DFT results

compound  case  functional  remark  quadrupole coupling C_Q of ¹⁷O [MHz]
amorphous InGaZnO4 with a low mass density of 5.24 g cm⁻³  O atom (bonded to 1 Ga and 3 Zn; 2.90 Å from the defect) at an O vacancy holding one H (charge +1; as H on metal; the missing O was bonded to 2 Ga and 1 Zn; nearest metals Ga at 1.8 Å, Ga at 1.9 Å, Zn at 2.6 Å, Zn at 3.0 Å and Zn at 3.2 Å)  HSE06 on r2SCAN geometries  such values missed their lab check; a learned potential made the glass  2.51